Computed values

Calculations on MgCd2ZnSe4 (Cm) with DFT-PBEsol yield a calculated lowest direct band-gap energy E_dir of 0.993 eV.